First-principles data

r²SCAN+rVV10 shifted to the HSE06 gap gives C12H9NO4 [P-1] a RI (long-wavelength limit) of 1.79, an electronic dielectric constant of 3.19, an index of refraction at 589 nm of 1.84, a birefringence Δn at long wavelengths of 0.377, an optical anisotropy Δn (589 nm) of 0.436 and an Abbe coefficient of 19.